a free-standing (111) film of 5 cation layers cut from polar orthorhombic (Pca21) HfO2, polar axis c, with 3 H2O taken up on each face per 45 Å² cell by r2SCAN+rVV10 (remark: not checked against measurements) → cation layer 1 effective coordination number (layers numbered from the +P face) 6.3, cation layer 2 effective coordination number (layers numbered from the +P face) 6.5, cation layer 3 effective coordination number (layers numbered from the +P face) 6.6, cation layer 4 effective coordination number (layers numbered from the +P face) 6.6, cation layer 5 effective coordination number (layers numbered from the +P face) 6.6
Pca2_1 ZrO2 (111) slab in vacuum (5 cation layers), bulk polarization along c, N in place of O on the positive termination and H⁺ bound to the negative one, 1 of each per 46 Å² cell by r2SCAN+rVV10 (remark: not checked against measurements) → cation layer 1 effective coordination number (layers numbered from the +P face) 5.5, cation layer 2 effective coordination number (layers numbered from the +P face) 6.7, cation layer 3 effective coordination number (layers numbered from the +P face) 6.7, cation layer 4 effective coordination number (layers numbered from the +P face) 6.7, cation layer 5 effective coordination number (layers numbered from the +P face) 5.8
Pca2_1 Hf0.5Zr0.5O2 (011) slab in vacuum (8 cation layers), pristine surfaces, after in-plane lattice relaxation, polar axis [001], Hf and Zr occupying alternate planes, areas and face polarity assigned from the unrelaxed cut by r2SCAN+rVV10 (remark: not checked against measurements; the film left that phase as it relaxed, and what it became depends on the search) → cation layer 1 effective coordination number (layers numbered from the +P face) 5.9, cation layer 2 effective coordination number (layers numbered from the +P face) 6.7, cation layer 3 effective coordination number (layers numbered from the +P face) 6.6, cation layer 4 effective coordination number (layers numbered from the +P face) 6.6, cation layer 5 effective coordination number (layers numbered from the +P face) 6.6, cation layer 6 effective coordination number (layers numbered from the +P face) 6.6
a free-standing (110) film of 4 cation layers cut from rutile (P42/mnm) TiO2, 2×1 cell, with 2 HF taken up on each face per 38 Å² cell by r2SCAN+rVV10 (remark: not checked against measurements) → CN_eff (cation layer 1 from the surface, two-face average) 5.7, CN_eff (cation layer 2 from the surface, two-face average) 5.8